DFT results

Q: What does r2SCAN+rVV10 give for a free-standing (-101) film of 8 cation layers cut from monoclinic (P21/c) Hf0.5Zr0.5O2 (Hf and Zr in alternate planes, with 3 NH3 taken up on each face per 35 Å² cell) (remark: not checked against measurements)?
A: The mean cation Bader charge in cation layer 1 (counted from the surface, mean of both faces) is 2.63 e, the mean cation Bader charge in cation layer 2 (counted from the surface, mean of both faces) is 2.67 e, the mean cation Bader charge in cation layer 3 (counted from the surface, mean of both faces) is 2.66 e and the mean cation Bader charge in cation layer 4 (counted from the surface, mean of both faces) is 2.66 e.

Task: estimate the r2SCAN result for a substitutional nitrogen impurity (N_O) in amorphous InGaZnO₄ prepared by melt quenching at 270 K/ps (charge +1, as N bonded to an O, with O bonded to In at 2.09 Å, In at 2.25 Å, and N bonded to Ga at 1.89 Å, In at 2.20 Å, In at 2.30 Å) (remark: a learned potential made the glass).
Answer: O-N bond length 1.527 Å, highest harmonic wavenumber of the defect's atoms, with the host held 783 cm-1, Bader charge of that O -0.89 e and Bader charge of that N -0.91 e

Q: What does HSE06 give for As_Sc in cubic scandia (space group Ia3̄) (substitutional site 8a, coordination number 6 with O ligands, mean bond length at the site 2.12 Å) (remark: a further charge may be stable)?
A: The highest stable charge is 2 e and the lowest stable charge is 0.00 e.

Q: What does HSE06 ΔSCF on r2SCAN geometries give for interstitial Cd in diamond cubic Si (space group Fd-3m) (charge +2, atom: Si with 4 Si at 2.33 to 2.47 Å and 1 Cd at 2.54 Å, 2.5 Å from the defect) (remark: such values missed their lab check; one k-point can split like atoms by about 0.3 eV; the frozen core may make Si's shifts 10 to 20% too large)?
A: The core-level Si 2p binding-energy shift (relative to the perfect crystal) is 1.03 eV.

Q: What does PBEsol (partly with r2SCAN force constants) + T-matrix and Boltzmann transport give for Asᵢ in beta-silicon nitride (space group P6₃/m) (q = +2, S = 1/2, no electron-phonon scattering, orientational average) (remark: the same calculation in r2SCAN missed its lab check on dopants that give free carriers; the defect's scattering is probably a little low; leaves out scattering by the defect's spin or reorientation; this method makes the pure crystal's conductivity far too high; a defect's relative effect may be much too large; rough, as an atom is too loosely held to be harmonic)?
A: The threshold defect concentration (lowering the lattice thermal conductivity at 300 K by 10%) is 1.2e+19 cm⁻³ and the threshold defect concentration (lowering the lattice thermal conductivity at 300 K by 50%) is 1.7e+20 cm⁻³.

Q: What does r2SCAN give for Cu at the Σ13 (510)[001] STGB in bcc Mo (replacing molybdenum 3.0 Å from the grain-boundary plane, one solute atom for every 0.76 nm²) (remark: this method missed its lab check)?
A: The segregation energy from a substitutional site in bulk Mo (negative if bound) is -0.25 eV.

Task: estimate the r2SCAN result for Sn_Zn + H near the interface of amorphous Al₂O₃ on amorphous InGaZn₄O₇ (depth in a-InGaZn₄O₇ = 2.3 Å, relative to interface 1) (remark: one site in one model; not checked against measurements).
Answer: binding energy (positive if bound) relative to interstitial H 6.9 Å into the amorphous InGaZn4O7 (Fermi level at the VBM of amorphous InGaZn4O7) -0.64 eV, binding energy (positive if bound) relative to interstitial H 6.9 Å into the amorphous InGaZn4O7 (Fermi level at mid-gap of amorphous InGaZn4O7) -0.64 eV and binding energy (positive if bound) relative to interstitial H 6.9 Å into the amorphous InGaZn4O7 (Fermi level at the CBM of amorphous InGaZn4O7) -0.64 eV

Q: What does transition-state theory on rev-vdW-DF2//r2SCAN+rVV10 give for the reaction Hf(NMe2)4 → Hf(NMe2)3* + NMe2* (Hf(NMe2)4 = tetrakis(dimethylamido)hafnium) at a full inhibitor layer of ethanol (bound by EtOH → C2H5O* + ½ H2; 5.7 per nm²), less one molecule per cell, on bare Ru(0001) (1.57 nm² cell, gas at 10 Pa) (remark: not checked against measurements; a product has no bond to the surface, and might desorb; an unconfirmed saddle; the inhibitors move aside, over an unknown barrier; the product can fall back, so it assumes a further step that takes 1 s; with estimated vibrations)?
A: The log10 of the net rate per site in s⁻¹, ignoring competing reactions (150 °C) is -17.5, the log10 of the net rate per site in s⁻¹, ignoring competing reactions (250 °C) is -15.4 and the log10 of the net rate per site in s⁻¹, ignoring competing reactions (350 °C) is -15.1.

Q: What does r2SCAN with HSE06 band edges give for Zn on Nb's site in ferroelectric LiNbO3 (space group R3c) (in the growth that favours it most, with chemical potentials relative to the elements of -2.19 eV for Zn and -7.72 eV for Nb) (remark: not checked against measurements)?
A: The formation energy with Fermi level in mid gap is 2.25 eV.

Task: estimate the r2SCAN result for C on O's site next to Ge on Si's site in alpha-quartz SiO2 (space group P3221) (charge 0, C1 symmetry, atom: the defect's C, with 1 Si and 1 Ge as neighbours).
Answer: bond angle Si-C-Ge 139 degrees

Task: estimate the r2SCAN+rVV10 result for an O atom (bonded to Mo, and to Al of the surface) of intact adsorbed MoOCl4 on pristine α-Al₂O₃(0001) (coverage 0.73 × 10¹⁴ cm⁻²) (remark: partly dissociated, with a bond stretched by over 18%; a bond of the surface opens).
Answer: bond length O-Mo 1.72 Å, bond length O-Al (to the surface) 1.93 Å and height above the adsorbate-free surface's top heavy atom 2.1 Å

Task: estimate the r2SCAN result for As_Ga in gallium(III) arsenide (GaAs) (μ_tot(q = +2) = 0 μB, μ_tot(q = +1) = 1 μB) (remark: such values missed their lab check).
Answer: relaxation energy (charge +2, from the geometry of charge +1) 0.14 eV, Huang Rhys factor (charge +2, from the geometry of charge +1) 7.0, effective phonon energy (charge +2, along the +2/+1 configuration coordinate) 19 meV, relaxation energy (charge +1, from the geometry of charge +2) 0.15 eV, Huang Rhys factor (charge +1, from the geometry of charge +2) 7.4 and effective phonon energy (charge +1, along the +2/+1 configuration coordinate) 19 meV

Task: estimate the ωB97M-V/SMD//B3LYP-D4 with no outer waters result for the aqueous species MoCl(OH)(H₂O)₄⁺ (geometry: octahedral, multiplicity: 4).
Answer: HOMO energy -8.239 eV, LUMO energy (may be a diffuse state) 0.382 eV, continuum solvation energy -461.5 kJ/mol and dipole moment (about the center of mass) 20.27 D

Q: What does r2SCAN with HSE06 band edges give for K on Zr's site in ZrO2 (space group P42/nmc) (remark: a further charge may be stable)?
A: The highest stable charge is -1 e and the lowest stable charge is -3 e.

Q: What does RPBE ΔSCF on r2SCAN+rVV10 geometries give for an O atom (bonded to C and Ti) of intact adsorbed Ti(OMe)4 on bare NiAl (110) substrate (coverage 1.08 × 10¹⁴ cm⁻²) (remark: not checked against measurements)?
A: The core-level O 1s binding-energy shift (relative to O bonded to C and Ti in gaseous Ti(OMe)4, after adding the adsorbate-free surface's work function) is -0.92 eV.

Q: What does HSE06 on r2SCAN geometries give for an O atom (bonded to 1 Ga and 3 Zn at 1.87 to 2.16 Å) in a-InGaZnO (In:Ga:Zn = 1:1:4) (quenched sample no. 3, free of defects) (remark: such values missed their lab check; a learned potential made the glass; the sign means little, as η is near 1)?
A: The quadrupole coupling C_Q of ¹⁷O is -2.54 MHz.

Task: estimate the r2SCAN+rVV10 result for the reaction Ga-O + H2O → Ga-OH + H-O of one molecule with one Ga-O bond in amorphous Ga₂O₃ network (for one 1.89 Å Ga–O bond chosen for its low-energy transition state, attacked Ga coordinated by 5 O, leaving O by 3 Ga, Ga–O–Ga angles 103° and 118° to that bond) (remark: barely checked against measurements; a learned potential made the glass; other bonds change too; probably about 0.2 eV too low, to judge by coupled cluster on molecules; the search is unsure in glasses with a metal; next to no barrier is left with zero-point energy).
Answer: activation barrier (from the molecule's lowest state beside the bond) 0.00 eV

Task: estimate the DD-RSH-CAM result for Co_Hf in monoclinic hafnia (space group P2₁/c).
Answer: distance from the Co atom to its nearest neighbour, O (charge -2) 2.05 Å and displacement of the Co atom from the lattice site (charge -2) 0.08 Å

Task: estimate the HSE06 on r2SCAN geometries result for an O atom (bonded to 1 In, 1 Ga and 1 Zn; 1.54 Å from the defect) at interstitial H (charge +1; as a hydroxyl; nearest metals Zn at 2.2 Å, Zn at 2.4 Å, Zn at 2.4 Å, Ga at 2.6 Å and Zn at 2.8 Å) in a-InGaZnO (In:Ga:Zn = 1:3:6) (remark: such values missed their lab check; a learned potential made the glass; includes a lasting rearrangement of the glass).
Answer: quadrupole coupling C_Q of ¹⁷O -3.81 MHz

Q: What does RPBE give for copper on Ru sites in the RuAl(110) / Ti-terminated TiN(111) coincidence interface (interfacial solute density of one atom per 1.64 nm², 13:21 surface cells in coincidence at 11.3°, TiN side strained by 1.7% and -1.2%) (remark: the same calculation in r2SCAN missed its lab check; an idealized interface, with no sites tried inside the TiN; the conductor would break within itself first)?
A: The Rice-Wang change in the work of separation per solute atom (negative if embrittling) (solute on the RuAl fracture surface) is -0.57 eV.

Task: estimate the PBE0-D3(BJ) on r2SCAN+rVV10 geometries result for the reaction Si-O + H2O → Si-OH + H-O of one molecule with one Si-O bond in OSG (SiCOH) with a Si-CH₂-Si to Si-O-Si ratio of 1:3 (Si₃₂C₁₆O₄₈H₃₂ cell) (one bond selected for low ETS, r = 1.63 Å, θ(Si–O–Si) = 138°, nearest neighbors of attacked Si: 3 O and 1 C, of leaving O: 2 Si) (remark: the glass is a bond-switching model; the highest of 2 saddles).
Answer: calculated gap of the cell at Γ (at the transition state) 7.11 eV

Q: What does B2GP-PLYP-D3(BJ)//ωB97X-D3(BJ) give for the gas-phase dissociative ionization e⁻ + AlH3(NHMe2) → AlH3 + HNMe2⁺ + 2 e⁻ (remark: not checked against measurements)?
A: The thermochemical threshold energy at 0 K is 9.53 eV.

Task: estimate the RPBE on rescaled r2SCAN geometries result for a substrate-free layer, 1.9 nm thick, parallel to the (110) plane of ruthenium aluminide (RuAl) (space group Pm3̄m) (thickness: 9 atomic layers, top-side adsorbate: ordered F at 7.9 atoms/nm², temperature: 300 K, transport direction: [001]) (remark: not checked against measurements; for the clean film: functionals differ widely on its moments).
Answer: ratio to the clean film's ballistic conductance (along the same crystal direction) 0.959

Q: What does ωB97M-V/C-PCM//B3LYP-D4 give for the aqueous cleavage of the Hf-O bond of Hf(OH)3-OSi(OH)3 (a cluster model of a silicate of Hf) by water (hydrolyzed in pure water, 3 more waters included explicitly) (remark: this method missed its lab check; includes the metal's uptake of water; the metal may hold too few waters; forms with a further bridge, which can be much lower, were left out)?
A: The Gibbs energy of the reactant complex relative to the separated reactants (25 °C) is -66.7 kJ/mol, the Gibbs energy of the transition state relative to the separated reactants (Hf-O breaks, 25 °C) is -1.5 kJ/mol and the Gibbs energy of the product complex relative to the separated reactants (25 °C) is -39.9 kJ/mol.